r²SCAN+rVV10 predicts that the band of the Si-O stretch of OH bonded to Si (mixed with the bend of OH bonded to Si; motion of the slab's own bonds; the higher in wavenumber of 2 such; one mode per cell) at the reacting site before the step O-H* + Ir(MeCp)(chd) → O-Ir(chd)* + MeCpH (chd = 1,3-cyclohexadiene) on (101)-oriented alpha-cristobalite SiO2 with 4.9 Q3 Si-OH surface sites per nm² (1.6 nm² per periodic cell) (remark: not checked against measurements) has an integrated IR absorption intensity per cell, polarised along the surface normal of 0.5 km/mol.